Calculated properties

| Formula | Space group | System | Method | Remark | Result |
|---|---|---|---|---|---|
| beta-silicon nitride | P6_3/m, no. 176 | oxygen–hydrogen complex (O_i–H_i), charge +1, C1 symmetry, local vibrational mode: the highest of 2, mainly a stretch of O-H | HSE06 at r2SCAN's lattice | - | harmonic vibrational frequency 3557 1/cm |
| CuAu-ordered GaAlAs2 | P-4m2 | interstitial N, an ordered alloy | r2SCAN meta-GGA | the spin is unsure; a lower state may be missing | no. of unpaired electrons for defect charge +1 0.0; no. of unpaired electrons for defect charge 0 1; no. of unpaired electrons for defect charge -1 0.0; local magnetic moment on the N atom in charge state 0, within its PAW sphere 0.06 μB |
| bare C54-TiSi2(001) | - | HfCl4 adsorbed on a full inhibitor layer of (dimethylamino)trimethylsilane (bound by SiMe3(NMe2) → SiC3H9* + C2H6N*; 1.3 per nm²), less one molecule per cell,, 1.57 nm² cell | transition-state theory on rev-vdW-DF2//r2SCAN+rVV10 | not checked against measurements; its electronic state is in doubt; the slab has a lower form; with estimated vibrations | Arrhenius activation energy for molecular desorption (250 °C) 3.47 eV; log10(k_des/s⁻¹) for molecular desorption at 150 °C -23.7; log10(k_des/s⁻¹) for molecular desorption at 250 °C -15.8; log10(k_des/s⁻¹) for molecular desorption at 350 °C -10.5 |
| gas-phase reaction AlH2F → AlH + HF | - | - | transition-state theory on ωB97M(2)//PBE0-D3(BJ) with Lindemann falloff | the same calculation in ωB97M-V missed its lab check on main-group rates | log10 k (s⁻¹) at 300 °C in 100 Pa N2 -18.8 |
| polar orthorhombic (Pca21) ZrO2 with Ti on 6.25% of the cation sites | - | (111) film at -1% biaxial strain, one quasi-random Zr30Ti2O64 cell, uniform polarization reversal with the polar and spacer layers swapping roles | DFT (PBEsol) | the same calculation in r2SCAN+rVV10 missed its lab check; real films switch at far lower fields | forward-switching intrinsic Ec, from the steepest gradient of the energy–polarization path 9.9 MV/cm; intrinsic coercive field from the maximum slope of the switching path, backward 9.8 MV/cm |
| silicon-I | - | nitrogen–carbon complex (N_Si–C_Si), most stable configuration of each charge state | HSE06 hybrid DFT | - | defect level E(0/-1) − Ev, hydrostatic strain with ΔV/V₀ = -1.5% 0.545 eV; defect level E(0/-1) − Ev, hydrostatic strain with ΔV/V₀ = +1.5% 0.589 eV; ε(0/-1) − E_VBM at -2% (001) biaxial strain, lowest-energy orientation 0.433 eV; ε(0/-1) − E_VBM at +2% (001) biaxial strain, lowest-energy orientation 0.434 eV; (0/-1) charge transition level above the VBM at -1% strain under uniaxial stress along [110], most favorable defect orientation 0.478 eV; (0/-1) charge transition level above the VBM at +1% strain under uniaxial stress along [110], most favorable defect orientation 0.531 eV |
| the gas-phase dissociation Sn(OH)(acac)⁻ → Sn(acac)⁻ + OH | - | acac: acetylacetonato | ωB97M-V//ωB97X-D3(BJ) | not checked against measurements; a ground state's spin is unsure | dissociation energy D_0 4.22 eV |
| substitutional F at the O site in a-InGaZnO with In:Ga:Zn = 4:1:1 | - | in place of an O atom that had three In nearest neighbors at 2.08, 2.12 and 2.13 Å | HSE06 hybrid DFT | a learned potential made the glass; not checked against measurements; one site in one model | energy of the oxygen vacancy filling reaction with half a molecule of F2 (defect charge 0 unfilled and +1 filled, Fermi level at the conduction band minimum, negative if favoured) -4.66 eV; energy of the oxygen vacancy filling reaction with half a molecule of F2 (defect charge +2 unfilled and +1 filled, Fermi level at the conduction band minimum, negative if favoured) -4.24 eV |